Within PBE, NiPt3GeSi3 (No. 6) is found to have a minimum first-shell distance around Ni of 2.366 angstrom and a distance from Ni to its farthest first-shell neighbor of 2.983 angstrom.

Within PBE, the platinum nickel silicide PtNi3Si4 (No. 6) is found to have a minimum first-shell distance around Ni of 2.262 angstrom and a distance from Ni to its farthest first-shell neighbor of 2.797 angstrom.

Ag4CuNiSn2 intermetallic (No. 6) was studied in PBE, where its minimum first-shell distance around Ni equals 2.770 angstrom and its distance from Ni to its farthest first-shell neighbor equals 3.142 angstrom.

Within PBEsol, Ni4GeSi3 (Pm) is found to have a minimum first-shell distance around Ni of 2.261 angstrom and a distance from Ni to its farthest first-shell neighbor of 2.767 angstrom.

NiPdGeSi (No. 6) was studied in PBEsol, where its minimum first-shell distance around Ni equals 2.377 angstrom and its distance from Ni to its farthest first-shell neighbor equals 2.867 angstrom.

Within PBE+D3(BJ), NiPS3 (nickel phosphorus trisulfide) (No. 12) is found to have a minimum first-shell distance around Ni of 2.406 angstrom and a distance from Ni to its farthest first-shell neighbor of 2.410 angstrom.

Within PBE, Fe3Pt6Ni2Ag intermetallic (No. 12) is found to have a minimum first-shell distance around Ni of 2.662 angstrom and a distance from Ni to its farthest first-shell neighbor of 2.798 angstrom.

the cadmium nickel oxide CdNi3O4 (No. 12) was studied in PBEsol, where its minimum first-shell distance around Ni equals 2.017 angstrom and its distance from Ni to its farthest first-shell neighbor equals 2.168 angstrom.

Within PBEsol, the ruthenium platinum nickel germanide RuPtNi2Ge4 (No. 6) is found to have a minimum first-shell distance around Ni of 2.405 angstrom and a distance from Ni to its farthest first-shell neighbor of 2.988 angstrom.

Within PBE, PtNiGeSi (Pm) is found to have a minimum first-shell distance around Ni of 2.286 angstrom and a distance from Ni to its farthest first-shell neighbor of 2.910 angstrom.